Calculated properties

diffusion of the interstitial F along the Σ5 (210)[001] symmetric tilt grain boundary in L12 Al3Sc was studied in DFT (PBEsol) (remark: not checked against measurements; some host atoms leave their sites in the lowest form), where its barrier height for diffusive migration along [001] equals 0.52 eV, its barrier height for diffusive migration along [1$\bar{2}$0] equals 0.78 eV, its lowest-direction migration energy relative to bulk equals 0.02 eV and its migration barrier in the easiest direction minus the bulk's, plus the segregation energy equals -1.10 eV.
Within rev-vdW-DF2, a bilayer of SnSSe (S-Sn-Se from the bottom) on ZrS2 sliding from AbC AbC to AbC BcA stacking (sites lettered from the bottom, anions in capitals, strained to a common lattice) (remark: not checked against measurements) is found to have an a of 3.706 Å, a change in the electrostatic potential offset (upper vacuum plateau minus lower) of -6.1 mV and a switchable 2D sheet polarization (half the size of the change in dipole per area normal to the plane) of 0.027 pC/m.
The reaction O-Ti(OiPr)3* + H2O → O-Ti(OH)(OiPr)2* + iPrOH (co-reactant's ligand exchange; following O-H* + Ti(OiPr)4 → O-Ti(OiPr)3* + iPrOH; the grafted Ti is bonded to two O of the surface) on hydroxylated monoclinic HfO$_{2}$($\bar{1}$11) with 2.3 terminal and 2.3 bridging OH/nm² (surface cell area 1.31 nm²) was studied in transition-state theory on RPBE//r2SCAN+rVV10 (remark: r2SCAN+rVV10 missed its lab check on barriers; the barrier may be largely the molecule's release from another site), where its log10(rate/s⁻¹) per free site from the gas at 1 Torr, 300 °C equals -7.8, its log10(rate/s⁻¹) per free site from the gas at 1 Torr, 400 °C equals -6.4, its log k (base 10, s⁻¹) referenced to the adsorbed state, T = 100 °C equals -8.3, its log k (base 10, s⁻¹) referenced to the adsorbed state, T = 200 °C equals -3.9, its log k (base 10, s⁻¹) referenced to the adsorbed state, T = 300 °C equals -1.0 and its log k (base 10, s⁻¹) referenced to the adsorbed state, T = 400 °C equals 1.0.
Within r2SCAN+rVV10, the sulfur vacancy with an added fluorine atom near the interface of amorphous HfO$_{2}$ deposited on monolayer WS$_{2}$ (defect depth 1.5 Å from interface 1, host monolayer WS$_{2}$) (remark: one site in one model; one charge is only metastable; includes a wider rearrangement of the stack; its depth differs with its charge; the same calculation in HSE06 missed its lab check) is found to have a thermodynamic charge transition level ε(-2/-3) relative to the valence band maximum of monolayer WS$_{2}$ of 1.89 eV.
the reaction Ni(CH2CHCH2)(Cp)* → Ni(CH2CHCH)(Cp)* + H* on Si-terminated NiSi2(111) precovered with 5.2 I per nm² (1.15 nm² surface supercell) was studied in rev-vdW-DF2 (remark: this method missed its lab check on clean surfaces' barriers; the barrier may be too high, as the path starts above the reactants' lowest state; the barrier may be too low, as DFT didn't follow the whole path; it binds differently on the clean surface), where its ΔΔE_TS (covered − clean, each vs. gas phase) equals 0.28 eV.
Within HSE06-D3(BJ)//r2SCAN+rVV10, the reaction O-H* + Ta(OMe)5 → O-Ta(OMe)4* + MeOH (first ligand exchange) on hydroxylated α-cristobalite SiO$_{2}$(101) (single silanols, 4.9 OH/nm²) (1.63 nm² surface cell) is found to have an E$_{LUMO}$ − E$_{vac}$ of the slab after reaction, with any gaseous byproduct removed of -1.25 eV.
Within binary-encounter-Bethe (BEB) theory on G0W0 levels//ωB97X-D3(BJ), gaseous N2O (name: nitrous oxide) (remark: not checked against measurements) is found to have a total electron-impact ionization cross section Q$_{ion}$(200 eV) of 3.78 Å², a total electron-impact ionization cross section Q$_{ion}$(500 eV) of 2.40 Å² and a total electron-impact ionization cross section Q$_{ion}$(1000 eV) of 1.50 Å².
the gas-phase abstraction pathway from AlH(CH$_{3}$)$_{2}$ + CF$_{3}$ to Al(CH$_{3}$)$_{2}$ + CHF$_{3}$ was studied in PW6B95-D3(BJ)//ωB97X-D3(BJ) (remark: the same calculation in ωB97M-V missed its lab check on activation energies), where its activation enthalpy at 298 K relative to the separated reactants on the doublet surface equals -0.4 kJ mol⁻¹.